Calculated properties

Ir4CuAl3 (space group P4/mmm, No. 123) / HSE12s / calculated energy band gap 0.00 eV
ZnCdS2 (space group P-4m2, No. 115) / Stillinger-Weber (force field) / mixing enthalpy with respect to F-43m ZnS and F-43m CdS 18.29 meV/atom
Fe3Mo3Pt2 (space group R32, No. 155) / r2SCAN (remark: doubtful: it relaxed to a cell whose proportions differ from the given one's by over 8%) / net magnetic moment μ 0.88 Bohr magnetons per atom
AlVO4 (aluminium orthovanadate) (space group F-43m, No. 216) / HSE06 / calculated E_g (direct) 5.275 eV
Mg3PtAl3Ge2 (space group P-62m, No. 189) / r2SCAN / electrical resistivity at 300 K 12.9 μΩ-cm
SrPbP (space group P4/nmm, No. 129), pressurized to 4.5 GPa / HSE06 / lowest zone-centre optic mode frequency (negative when imaginary) 42.12 cm⁻¹
CaRu2P2 (space group I4/mmm, No. 139) / r2SCAN / electronic DOS in a window of about ±0.2 eV centered on the Fermi energy 0.255 states/eV per atom
ZnCd3Sb4P4 (space group P1, No. 1) / MACE-MPA-0 (machine-learned potential) / volume 26.8 Å³/atom
ScGaN2 (space group Amm2, No. 38) / HSE06 / volume 10.4 Å³/atom
Gd3GaO (space group P-4m2, No. 115), in the Gd3AlO lattice / r2SCAN / net magnetic moment μ 0.00 Bohr magnetons per atom
BaCdPt2Ga (space group I-4m2, No. 119) / PBEsol (remark: doubtful: it relaxed to a cell whose proportions differ from the given one's by over 8%) / elastic stiffness constant C33 133.2 GPa / elastic stiffness constant C44 24.42 GPa / Poisson's ratio (Hill) 0.396 / isotropic aggregate V_P 3.285 km/s / speed of sound (shear waves, polycrystal) 1.362 km/s / Debye temperature derived from elastic moduli 163.9 K
In2Al2PAs3 (space group P3m1, No. 156) / PET-MAD-S 1.6 (machine-learned potential) / volume 24.9 Å³/atom
Sr2SbAs5 (space group Cm, No. 8) / r2SCAN / calculated energy band gap 0.44 eV
Pd2P (space group Fm-3m, No. 225) / HSE06 (remark: doubtful: it includes the strain energy of another functional's geometry) / formation energy per atom -0.51 eV atom⁻¹
Cs2Hg3Hf2S8 (space group P-1, No. 2) / HSE12s / m_e* 0.51 m_0
Ta6CN2 (space group P-31m, No. 162) / PBEsol / volume 13.3 Å³/atom